First-principles data

We ran r2SCAN on Mg₃Zn₄CdS₈ (magnesium zinc cadmium sulfide) in #6 (remark: doubtful: it includes the strain energy of another functional's geometry) and found that its Mg₃Zn₅S₈–Mg₃Cd₅S₈ mixing energy (Pm endmembers as reference) is 5.827 meV atom⁻¹.